Q: What does r2SCAN+rVV10 give for the reaction Si-C + H2O → Si-OH + H-C of one molecule with one Si-C bond in amorphous SiBCN network in which 8% of the atoms are hydrogen (simulation cell Si₂₈B₂₄N₅₄C₈H₁₀) (a single typical 1.9 Å bond between the attacked Si (bound to 2 N, 2 C) and the leaving C (bound to 2 B, 2 Si, angles to the bond 95°, 115°, 130°)) (remark: this method missed its lab check on reaction energies; the glass is a bond-switching model; other bonds change too; this glass's gap and easiest reactions may be those of defects; the attacked bond doesn't fully break)?
A: The reaction energy (from the free gas and the empty glass, negative if favourable) is 1.59 eV.

Task: estimate the LAK on r2SCAN geometries result for a Ga atom (bonded to 5 O; 3.95 Å from the defect) at interstitial H (charge -1; as a hydroxyl; nearest metals Ga at 2.4 Å, Ga at 2.7 Å, Ga at 2.8 Å, Ga at 2.9 Å and Ga at 3.1 Å) in amorphous Ga₂O₃ (a-Ga₂O₃) (remark: such values missed their lab check; a learned potential made the glass; metals trap two of the electrons, and in HSE06 such forms are almost never as stable as charge +1).
Answer: quadrupole coupling C_Q of ⁷¹Ga -16.9 MHz

Q: What does r2SCAN with HSE06 band edges give for S on the O site (S(O)) in O₆Pb₂TiZr (R3m) (at the 9b position surrounded by 1 Ti and 1 Zr atoms at 2.05 Å on average, optimal growth conditions for incorporation there, with S and O chemical potentials of -0.92 and -2.09 eV referenced to the pure elements) (remark: not checked against measurements)?
A: The formation energy with Fermi level in mid gap is 2.30 eV.

Q: What does r2SCAN with HSE06 band edges give for Co at an interstitial site (Coᵢ) in cubic perovskite O₃SrTi (Δμ_i = 0 for all elements, relative to the elemental phases) (remark: a lower state may be missing; not checked against measurements)?
A: The formation energy with Fermi level in mid gap is 1.58 eV and the most stable charge with Fermi level in mid gap is 2 e.

Task: estimate the transition-state theory on optB88-vdW//r2SCAN+rVV10 result for the reaction N-H* + CoCp2 → N-Co(C5H5)* + CpH (CoCp2 = bis(cyclopentadienyl)cobalt) on NH₂/NH-terminated amorphous Si₃N₄ (4.3 NH₂/nm², 4.3 NH/nm²) (cell footprint 1.16 nm², gas pressure set to 10 Pa) (remark: r2SCAN+rVV10 missed its lab check on sticking probabilities; a lower path may exist; a spin crossing wasn't calculated; its edge-sharing tetrahedra may be unusually reactive; its electronic state is in doubt; one patch of a glass that a learned potential made; the slab has a lower form).
Answer: log10 of the net rate per site in s⁻¹, ignoring competing reactions (150 °C) -11.1, log10 of the net rate per site in s⁻¹, ignoring competing reactions (250 °C) -9.5, log10 of the net rate per site in s⁻¹, ignoring competing reactions (350 °C) -7.3 and log10 of the net rate per site in s⁻¹, ignoring competing reactions (450 °C) -5.8

Q: What does HSE06 on r2SCAN geometries give for an O atom (bonded to 2 In and 2 Zn; 3.83 Å from the defect) at an O vacancy (charge 0; the missing O was bonded to 1 In, 1 Ga and 2 Zn; nearest metals Zn at 1.6 Å, In at 1.9 Å, Zn at 2.3 Å, Ga at 2.5 Å and Zn at 3.2 Å) in amorphous In-Ga-Zn oxide (In:Ga:Zn = 1:1:2) (remark: such values missed their lab check; a learned potential made the glass; it may ionize in a larger cell; includes a lasting rearrangement of the glass)?
A: The quadrupole coupling C_Q of ¹⁷O is -2.24 MHz.

Task: estimate the ωB97M-V/SMD//B3LYP-D4 with no outer waters result for aqueous C6H6NO6³⁻ (singlet; ligand, in any protonation state: nitrilotriacetate).
Answer: HOMO energy -8.394 eV, LUMO energy (may be a diffuse state) 1.098 eV, continuum solvation energy -1629.6 kJ/mol and dipole moment (about the center of mass) 8.41 D

Task: estimate the scalar-relativistic ωB97M-V result for an isolated pair of neutral Ge and As atoms (lowest electronic state found, relative to the separate atoms) (remark: not checked against measurements).
Answer: interaction energy (0.6 Å apart) 936.1 eV, interaction energy (0.7 Å apart) 544.5 eV, interaction energy (0.8 Å apart) 305.9 eV, interaction energy (0.9 Å apart) 179.1 eV, interaction energy (1 Å apart) 109.2 eV and interaction energy (1.1 Å apart) 68.36 eV